Formula, Symmetry, Case, Method, Remark, Result
BeSe, F-43m, "(111) surface, 20.9 Å slab, relaxed in the 1×1 cell, cut between atomic planes 2.24 Å apart, with Be outermost on one side and Se on the other, on the side cut with Be outermost, for the outermost Be atom", r²SCAN, may depend on the slab's thickness, outward relaxation relative to the bulk-terminated position -0.37 Å; lateral atomic relaxation from the bulk-truncated position 0.00 Å; partial charge from Bader analysis 1.48 e; d_min(Be-Se) 2.129 Å; local magnetic moment 0.14 μB
Ni2Al3, P-3m1, "(10-10) surface, D513 structure, 17.3 Å slab, relaxed in the 1×1 cell, cut between atomic planes 1.16 Å apart, with Al outermost on one side and Ni and Al on the other, on the side cut with Ni and Al outermost, for the Al atom 0.03 Å below the outermost atom", r²SCAN, -, outward relaxation relative to the bulk-terminated position -0.17 Å; lateral atomic relaxation from the bulk-truncated position 0.01 Å; partial charge from Bader analysis 1.44 e; d_min(Al-Ni) 2.424 Å
TiSi2, Cmcm, "(110) surface, C49 structure, axes a < c < b, 17.1 Å slab, relaxed in the 1×1 cell, cut between atomic planes 0.70 Å apart, with Ti outermost on both sides, for the Si atom 0.73 Å below the outermost atom", r²SCAN, r2SCAN probably overstates the clean faces' magnetism, outward relaxation relative to the bulk-terminated position 0.20 Å; lateral atomic relaxation from the bulk-truncated position 0.06 Å; partial charge from Bader analysis -0.41 e; minimum Si-Si distance 2.366 Å
Co, Fm-3m, "close-packed ledge of type A, with a fourfold microfacet, on (111)-oriented surfaces, unreconstructed, one layer high, from the vicinal (112) surface with terraces 5.7 Å wide, for the Co atom with 10 neighbours within 2.94 Å", GGA-PBEsol, -, outward displacement from the bulk position normal to the vicinal surface 0.05 Å; mean bond strain with respect to the bulk crystal 0.0 %; centre of gravity of the occupied d states referenced to the Fermi energy -2.15 eV; local magnetic moment 1.70 μB
AlRu, Pm-3m, "step kink (step edge ∥ [1-11]) on the (110) surface, unreconstructed, from the vicinal (6 5 -2) surface with kinks 8.6 Å apart and terraces 8.0 Å wide, the sort of kink that has 0.5 more Al atoms than the crystal and its terraces would have, for the Al atom with 7 neighbours within 3.09 Å", GGA-PBEsol, -, outward displacement from the bulk position normal to the vicinal surface -0.18 Å; mean bond strain with respect to the bulk crystal -2.7 %
Ta, Im-3m, "step kink (step edge ∥ [1-11]) on the (110) surface, unreconstructed, from the vicinal (15 10 -3) surface with kinks 10.4 Å apart and terraces 9.1 Å wide, mean over the Ta atoms with 10 neighbours within 3.41 Å", GGA-PBEsol, -, outward displacement from the bulk position normal to the vicinal surface -0.08 Å; mean bond strain with respect to the bulk crystal -1.3 %; centre of gravity of the occupied d states referenced to the Fermi energy -1.59 eV
Al2MgO4, Fd-3m, "(111) surface, spinel structure, 18.7 Å slab, relaxed in the 1×1 cell, a corrugated cut whose sides interlock by 0.65 Å, with Mg outermost on one side and O on the other, on the side cut with O outermost, for the Mg atom 1.29 Å below the outermost atom", r²SCAN, may depend on the slab's thickness, outward relaxation relative to the bulk-terminated position 0.29 Å; lateral atomic relaxation from the bulk-truncated position 0.14 Å; partial charge from Bader analysis 1.70 e; d_min(Mg-O) 1.963 Å; local magnetic moment 0.00 μB
Rh, Fm-3m, "[1-12] step on the (110) surface, unreconstructed, one layer high, from the vicinal (13 11 -1) surface with terraces 13.1 Å wide, for the Rh atom with 10 neighbours within 3.20 Å", GGA-PBEsol, -, outward displacement from the bulk position normal to the vicinal surface 0.00 Å; mean bond strain with respect to the bulk crystal -0.6 %; centre of gravity of the occupied d states referenced to the Fermi energy -2.78 eV
TiN, Fm-3m, "kink in the step along [010] on the (100) surface, unreconstructed, from the vicinal (13 -1 3) surface with kinks 6.3 Å apart and terraces 9.1 Å wide, the sort of kink that has 0.5 more N atoms than the crystal and its terraces would have, for the N atom with 4 neighbours within 2.53 Å", GGA-PBEsol, -, outward displacement from the bulk position normal to the vicinal surface 0.01 Å; mean bond strain with respect to the bulk crystal -2.2 %
VC, Fm-3m, "(110) surface, 16.1 Å slab, relaxed in the 1×1 cell, cut between atomic planes 1.47 Å apart, with V and C outermost on both sides, for the V atom 0.23 Å below the outermost atom", r²SCAN, r2SCAN probably overstates the clean faces' magnetism; the slab has begun to turn into another phase, outward relaxation relative to the bulk-terminated position -0.18 Å; lateral atomic relaxation from the bulk-truncated position 0.00 Å; partial charge from Bader analysis 1.43 e; d_min(V-C) 1.926 Å
MoSi2, P6222, "(0001) surface, C40 structure, 19.7 Å slab, relaxed in the 1×1 cell, cut between atomic planes 2.19 Å apart, with Mo and Si outermost on both sides, for the Si atom 2.21 Å below the outermost atom", r²SCAN, "treated as a metal, though r2SCAN gives it a small gap", outward relaxation relative to the bulk-terminated position 0.01 Å; lateral atomic relaxation from the bulk-truncated position 0.03 Å; partial charge from Bader analysis -0.04 e; d_min(Si-Mo) 2.436 Å